crystal & symmetry & system & expt. & theory & remark & result \\
\hline
Ta4In & I4/m & - & - & r²SCAN-L & - & calculated energy band gap 0.0 eV \\
Sc3NiC4 & Immm & - & - & MS-B86bl & - & DOS near EF (about ±0.2 eV) 0.238 states/eV per atom \\
La6Sb5Se & C2/m & Y replacing La (site 1 of 2), 1 in every 18 substituted & - & r2SCAN meta-GGA & - & unit-cell parameter a 7.933 Å; cell length b 13.72 Å; lattice parameter c 7.933 Å; mean dopant–neighbour distance over the 6 closest atoms 3.168 Å; ΔV/V (per-atom volumes) -0.823 % \\
AuCu & R-3m & - & - & PBEsol+D3(BJ) & - & DOS near EF (about ±0.2 eV) 0.311 states/eV per atom; average Fermi velocity 11.01 10⁵ m/s \\
Ta8Nb & I4/mmm & - & - & mBEEF & - & DOS near EF (about ±0.2 eV) 1.401 states/eV per atom \\
Ba2Sr7 & P-31m & neutral Ba-on-Sr antisite (next to 2 Ba and 10 Sr), 27-atom cell & - & r2SCAN meta-GGA & - & mean radial displacement of the defect's first coordination shell (positive outward) 0.027 Å; largest host-atom relaxation distance 0.036 Å \\
YbBr2 & Pbcn & La replacing Yb, 1 in every 8 substituted & - & DFT (PBEsol) & doubtful: a missing or small moment may come from starting with too little spin, or none & energy of substitution 1.2 eV \\
Pd5Ni & R32 & (10-10) surface plane, 5.4 Å thick & - & r2SCAN meta-GGA & - & mean nearest-neighbor separation 2.597 Å; height difference between the highest and lowest nuclei in the film 4.072 Å; closest atom–atom distance 2.473 Å \\
TiFe2Al5 & I4/mmm & Ga replacing Al (13-fold site), 1 in every 20 substituted & - & DFT (PBEsol) & doubtful: it relaxed to a cell whose proportions differ from the given one's by over 8% & DOS near EF (about ±0.4 eV) 0.843 states/eV per atom; spin polarisation near the Fermi level -31.70 %; total spin magnetic moment of the cell 6.089 Bohr magnetons; maximum local spin moment 1.074 Bohr magnetons \\
InGa6AlN8 & F-43m & neutral N interstitial, 32-atom cell & - & RS-DDH & - & calculated max. energy gap near EF 1.863 eV; calculated E_gap (HOMO-LUMO) 1.863 eV; total spin magnetic moment of the cell 1 Bohr magnetons; maximum local spin moment 0.469 Bohr magnetons \\
VMoF6 & R-3 & neutral Mo-site vacancy, periodic cell with 32 atoms & - & DFT (PBEsol) & - & total spin magnetic moment of the cell 14 Bohr magnetons; maximum local spin moment 1.803 Bohr magnetons \\
Ga3AlPSb3 & P3m1 & (11-20) surface, 8.4 Å film & - & DFT (PBEsol) & - & IP 4.9 eV \\
Nb2MoVS8 & P-6m2 & Sb replacing S (site 1 of 4), Sb doping level: 12.5% & - & EV93 & - & DOS near EF (about ±0.4 eV) 0.340 states/eV per atom; spin polarisation near the Fermi level -23.81 %; total spin magnetic moment of the cell 1.605 Bohr magnetons; maximum local spin moment 0.947 Bohr magnetons \\
Rb2CdNiF6 & Fm-3m & neutral Rb-site vacancy, periodic cell with 30 atoms & - & r²SCAN+rVV10 & not the ground state; doubtful: the run may have ended in a false, metastable or unconverged electronic or spin state & calculated max. energy gap near EF 2.338 eV; calculated E_gap (HOMO-LUMO) 0.000 eV \\
thortveitite-type In2Ge2O7 & - & Si replacing Ge, 1 in every 6 substituted & undoped In2Ge2O7 (C2/m): band gap 4.43 eV & DFT-LDA & - & calculated max. energy gap near EF 2.078 eV; calculated E_gap (HOMO-LUMO) 2.078 eV \\
SrMnF5 & C2/c & - & - & r²SCAN+rVV10 & not the ground state & calculated max. energy gap near EF 1.228 eV; calculated E_gap (HOMO-LUMO) 0.822 eV \\
ZnO & R3m & N replacing O (site 3 of 4), N doping level: 25% & - & r2SCAN meta-GGA & - & calculated E_gap (HOMO-LUMO) 0.000 eV \\
CrIr2Rh & I4/mmm & - & - & DFT (PBEsol) & - & V/N 13 A^3/atom \\
ZnAl2Se2S2 & P-42m & - & - & DFT (PBEsol) & - & directionally averaged hole effective mass (harmonic mean) 0.749 m_0; G_VRH 29.41 GPa; VRH-averaged elastic modulus E 74.33 GPa; stiffness matrix element C11 78.25 GPa; stiffness matrix element C12 48.38 GPa; stiffness matrix element C13 37.01 GPa \\
hcp Ag & P63/mmc & Fe at a substitutional site, 1 in every 36 substituted & - & DFT (PBEsol) & doubtful & energy of substitution 1.5 eV \\
CaAuAgIn & F-43m & - & - & DFT (PBEsol) & - & frequency of the lowest Γ-point optical mode (negative values denote imaginary frequencies) 62.82 1/cm \\
ZnAl & P4/nmm & neutral Zn-site vacancy, in the zinc-rich limit, using a cell of 32 atoms & - & r²SCAN+rVV10 & - & E_form 0.6 eV \\
NiO & R-3m & Si replacing Ni, 1 in every 14 substituted & - & BLYP+U & - & total spin magnetic moment of the cell 0.000 Bohr magnetons; maximum local spin moment 1.731 Bohr magnetons \\
Ca2Au4Zn3Ga & C222 & Ag substituting for Au (site 3 of 3), 1 in 12 & - & r2SCAN meta-GGA & - & energy of substitution 1.0 eV \\
La2PdCu3 & Fmmm & neutral Pd-on-La antisite (next to 8 Cu and 4 Pd), periodic cell with 36 atoms & - & r2SCAN meta-GGA & - & mean radial displacement of the defect's first coordination shell (positive outward) -0.143 Å; largest host-atom relaxation distance 0.695 Å \\
Zr3Ta4C7 & P-1 & neutral C-site vacancy (site 2 of 4), periodic cell with 42 atoms & - & DFT (PBEsol) & - & DOS near EF (about ±0.4 eV) 0.249 states/eV per atom \\
NbRu2Al & Fm-3m & Ti substituting for Al, 1 in 8 & - & DFT (PBEsol) & - & DOS near EF (about ±0.4 eV) 0.211 states/eV per atom \\
LiBC4N4 & P-43m & Ge replacing B, 1 in every 4 substituted & - & r²SCAN+rVV10 & - & total spin magnetic moment of the cell 1 Bohr magnetons; maximum local spin moment 0.043 Bohr magnetons \\
Hf4AuZn3 & Pmm2 & neutral Hf-site vacancy (next to 4 Au, 6 Hf and 3 Zn), 32-atom cell, μi = μi(pure element) & - & PET-OMAD-S (machine-learned potential) & - & E_form 2.4 eV \\
In4Bi3SbO8 & R-3m & - & - & HSE06 hybrid DFT & doubtful & DOS near EF (about ±0.4 eV) 0.148 states/eV per atom \\
Cd5Se3Te2 & I-4m2 & (100) surface, 6.6 Å film & - & HISS & - & IP 6.1 eV \\
CsNaMg2Bi2 & P4mm & - & - & evGW@r²SCAN & - & calculated energy band gap 0.9 eV \\